Simulation summary

Compound; System; Functional; Remark; Quadrupole interaction constant C_Q of the ⁷¹Ga nucleus [MHz]
amorphous InGaZnO4 (cooled at 270 K/ps); "Ga atom (bonded to 4 O; 3.35 Å from the defect) at an O vacancy (charge +2; the missing O was bonded to 2 In, 1 Ga and 1 Zn; nearest metals In at 2.3 Å, Zn at 2.5 Å, In at 3.0 Å, Ga at 3.3 Å and Ga at 3.4 Å)"; LAK on r2SCAN geometries; "such values missed their lab check; a learned potential made the glass; includes a lasting rearrangement of the glass"; 26.6